Calculated properties

According to RPA+ on r²SCAN's orbitals, S migration by the interstitial mechanism in SiC (3C, charge +2) (remark: this method missed its lab check) has a three-dimensional diffusion barrier of 2.36 eV.
At the DFT (r2SCAN) level, the (110) surface plane of Mg5Pd10Si16 in F-43m (top layer 4 Si, then Mg) shows a work function φ of 4.44 eV.